Computed values

According to r2SCAN+rVV10, α-PbO2-type TiO2 with 5 Ge for Ti in 8 formula units (one quasi-random cell, stress-free, space group P1) (remark: not checked against measurements; the α-PbO2-type cell's phonons weren't tested) has a mean bond length of Ge of 1.899 Å, an effective coordination number of Ge of 5.9, a mean bond length of Ti of 1.936 Å and an effective coordination number of Ti of 5.7.

According to r2SCAN+rVV10, α-PbO2-type GeO2 (stress-free, space group Pbcn) (remark: not checked against measurements; the α-PbO2-type cell's phonons weren't tested) has a mean bond length of Ge of 1.890 Å and an effective coordination number of Ge of 6.

At the r2SCAN+rVV10 level, α-PbO2-type TiO2 with 3 Ge for Ti in 8 formula units (one quasi-random cell, stress-free, space group P1) (remark: not checked against measurements; the α-PbO2-type cell's phonons weren't tested) shows a mean bond length of Ge of 1.903 Å, an effective coordination number of Ge of 5.9, a mean bond length of Ti of 1.939 Å and an effective coordination number of Ti of 5.7.